First-principles data

PET-OMAD-S (machine-learned potential) gives YGaSc₃InN₆ in Cm a G_Hill of 95.30 GPa, an E_VRH of 242.4 GPa, a maximum phonon frequency at Γ (simulation cell) of 632.4 cm-1, an enthalpy of mixing ΔH_mix from the Cm end members Y₂Sc₃InN₆ and Ga₂Sc₃InN₆ of 4.624 meV/atom, a VRH Poisson's ratio of 0.272 and a longitudinal sound velocity vl (polycrystalline) of 7.226 km s⁻¹.
PET-MAD-S 1.6 (machine-learned potential) gives Ga₂AlBP₄ in Pm a G_Hill of 62.10 GPa, an E_VRH of 152.4 GPa and an enthalpy of mixing ΔH_mix from the Pmc21 end members GaBP₂ and GaAlP₂ of 71.28 meV/atom.